When CaLaAg3 (Cmcm) is calculated with DFT-r2SCAN, the perceptual lightness L* is 84, the redness (a*) is 0.00, the CIE 1976 b* coordinate is 7 and the CIE 1976 a,b chroma is 7.
We ran DFT-r2SCAN on La6RhAg2C (P21/c) and found that its average volume per atom is 29.2 Å3/atom.